DFT results

With WC, we obtain for orthorhombic Tl2InI3 [#65] a calculated bandgap of 0.77 eV.
Calculations on aragonite-type PbCO3 (+2% biaxial strain in (001), no Poisson relaxation) with HSE06@PBE yield a calculated bandgap of 4.92 eV. Measurements on unstrained PbCO3 (Pnma) find a band gap of 4.4 eV.
Calculations on trigonal HgZn2SeTe2 [#156] (-3.6% biaxial strain in (0001), no Poisson relaxation) with PBE+D3 yield a calculated bandgap of 0.00 eV.
With WC, we obtain for BaSrZr2O6 [Amm2] a calculated bandgap of 3.17 eV.